First-principles data

1. CaNi2Si3 [Cmcm]: r2SCAN calculated band gap 0.00 eV
2. C$_{16}$H$_{10}$CdN$_{6}$S$_{2}$ [P$\bar{1}$, No. 2]: r²SCAN+rVV10 calculated band gap 2.45 eV
3. HgScBr$_{3}$ (mercury scandium bromide) [R$\bar{3}$, No. 148]: HSE06 calculated band gap 1.89 eV
4. Fe$_{2}$SnSb$_{2}$ (iron tin antimonide) [C2/c, No. 15]: HSE06 calculated band gap 0.00 eV
5. Ti-Cu-Zn compound Ti$_{12}$CuZn$_{3}$ [P4/mmm, No. 123]: r2SCAN calculated band gap 0.00 eV
6. NaNdSe$_{2}$ (sodium neodymium selenide) [R$\bar{3}$m, No. 166]: HSE06 (remark: 4f levels left out) calculated band gap 2.52 eV
7. La$_{2}$Y$_{3}$ScTe$_{6}$ (lanthanum yttrium scandium telluride) [C2/m, No. 12]: HSE06 calculated band gap 0.00 eV
8. C11H12N2O2 [P21]: HSE06 calculated band gap 4.62 eV
9. Cs$_{2}$NaInI$_{6}$ (cesium sodium indium iodide) [Fm$\bar{3}$m, No. 225]: HSE06 calculated band gap 1.59 eV
10. Sr$_{2}$IBr$_{3}$ [R$\bar{3}$m, No. 166]: HSE06 calculated band gap 5.09 eV
11. W$_{2}$OF$_{8}$ [P1, No. 1]: HSE06 calculated band gap 1.63 eV
12. Fe$_{3}$Te$_{3}$O$_{9}$(TeO$_{3}$) [P2$_{1}$/c, No. 14]: HSE06 calculated band gap 1.96 eV
13. Mo$_{2}$O$_{5}$ (molybdenum oxide) [I$\bar{4}$, No. 82]: r²SCAN+U calculated band gap 0.00 eV
14. Dy$_{3}$NiAlS$_{7}$ (dysprosium nickel aluminum sulfide) [P6$_{3}$, No. 173]: HSE06 (remark: 4f levels left out) calculated band gap 2.89 eV
15. K3MnZr2S6 [C2/m]: HSE06 calculated band gap 0.00 eV
16. Ta-Nb compound Ta$_{4}$Nb$_{7}$ [P$\bar{1}$, No. 2]: r2SCAN calculated band gap 0.00 eV